PBEsol+D3(BJ) predicts that BaCaAg4 (Pmmm, orthorhombic) ((1,1) superlattice) (remark: doubtful: it relaxed to a cell whose proportions differ from the given one's by over 8%) has a R at 589 nm of 60.59 %, a n(589 nm) of 1.818, an optical extinction coefficient at a wavelength of 589 nm of 3.242, a n(193 nm) of 0.922 and an optical extinction coefficient at a wavelength of 193 nm of 1.514.
DFT (PBEsol) predicts that In2S (Cmcm) has a mean density of states in a window of roughly ±0.4 eV centred on E_F of 0.268 states/eV per atom.
PBEsol+D3(BJ) predicts that CuCNSe (R3m, rhombohedral) (remark: doubtful: it includes the strain energy of another functional's geometry) has an E_f of 0.5 eV/atom.
DFT (r2SCAN) gives Ni4AlGaSi2Ge4 (P1, triclinic) ((2,2) superlattice) a mean density of states in a window of roughly ±0.4 eV centred on E_F of 0.226 states/eV per atom.